Simulation summary

trisilicon tetranitride in P31c, no. 159 (α-Si3N4-type, tension along [2-1-10] under uniaxial stress) was studied in HSE06 on r2SCAN geometries (remark: on a coarse k-mesh that may miss the band edges), where its band gap at the r2SCAN maximum stress equals 2.86 eV. Within HSE06 on r2SCAN geometries, zinc monoxide in P6_3mc, no. 186 (hexagonal wurtzite, hydrostatic pressure held at 4 GPa, stretched along [2-1-10], other stresses kept at their hydrostatic values, stress and strain zeroed after pressurization) (remark: on a coarse k-mesh that may miss the band edges) is found to have a band gap at the r2SCAN maximum stress of 2.54 eV.